Simulation summary

At the HSE06 hybrid DFT level, a (001)-oriented CaTl2Br4 surface (space group No. 12) (15.8 Å film) shows a calculated direct band gap of 4.414 eV.
At the r2SCAN meta-GGA level, a Na atom occupying a Pd lattice site in pyrite-type PdN2 (1 in 8) shows an a-axis length of 5.120 Å and an average of the 6 shortest interatomic distances from the doping site of 2.385 Å.
According to B1WC, AgAsO2 (space group No. 5) has a calculated band gap of 3.6 eV.
At the HSE06 hybrid DFT level, Y2TeSe2 (space group No. 12) shows a cell volume per atom of 31 Å3/atom.
At the PBEsol+SOC level, Fe substituting for Si in β-cristobalite SiO2 (space group I-42d) (1 in 8) shows a total spin moment m_s of the cell of 3.997 Bohr magnetons, a largest local spin magnetic moment μ_spin of 3.047 Bohr magnetons and a largest orbital moment magnitude on any atom of 0.024 Bohr magnetons.
According to PET-MAD-S 1.6 (machine-learned potential), TaW2Mo8 (space group No. 12) has a formation energy from the elements of 0.0 eV per atom.
According to HSE06 hybrid DFT, ordered Hf1.5Zr0.5Co (space group No. 26) has a density of states within about 0.4 eV of the Fermi energy of 0.536 states/eV per atom.
At the r2SCAN meta-GGA level, a Hg atom occupying an In lattice site (4-fold site) in MgLa2Zn4In3 (space group No. 21) (1 in 9) shows a substitutional energy of 0.4 eV.
According to r2SCAN meta-GGA, the neutral vacancy in Bi (space group No. 194) (32-atom cell) has an average displacement of first-nearest-neighbor atoms away from the defect site of -0.150 Å and a max. displacement of host atoms of 0.528 Å.
According to PET-OMat-S (machine-learned potential), Cd3Zn3Te3SSe2 (space group No. 8) has a bulk modulus of 43 GPa.
At the DFT-LDA level, Ir substituting for Si in Si2CN4 (space group Aea2) (1 in 8) shows a total spin moment m_s of the cell of 1 Bohr magnetons and a largest local spin magnetic moment μ_spin of 0.445 Bohr magnetons.
According to r2SCAN meta-GGA, MoOCl3 (space group No. 14) has a largest local spin magnetic moment μ_spin of 0.453 Bohr magnetons.